DFT results

Q: What does rev-vdW-DF2//r2SCAN+rVV10 give for the ligand transfer F* + AlCl(CH3)2 → CH3* + AlFCl(CH3), which hands CH3 to a top Si atom (originally bonded to 3 O and 1 F) on α-cristobalite SiO2(101) with an F coverage of 4.9 nm⁻² (1.63 nm^2 surface supercell) (remark: r2SCAN+rVV10 missed its lab check on barriers; a higher saddle may lie on the way)?
A: The activation barrier (from the adsorbed state) is 0.82 eV, the transition-state energy (relative to the separated reactants) is 0.37 eV, the reverse barrier (from an intermediate) is 1.56 eV and the overall barrier (largest rise from any state to a later one, desorption included) is 0.82 eV.

Task: estimate the HSE06-D3(BJ)//r2SCAN+rVV10 with a ωB97M-V cluster correction result for the etch step (*Si)(*SiH)2Si(OH) + H2O(g) + H2O(g) → (*Si)(*SiH)Si(OH)2 + *SiH2 + H2O(g) (H2O breaking the Si-Si chain bond, with a second H2O as the proton's relay) on hydrogen-terminated silicon (110) with one Si-H bond per top-layer atom (supercell cross-section 1.25 nm²) (remark: r2SCAN+rVV10 missed its lab check on barriers; a lower path may exist).
Answer: activation barrier (from the adsorbed state) 2.52 eV, transition-state energy (relative to the separated reactants) 1.77 eV and reverse barrier (from the adsorbed products) 1.91 eV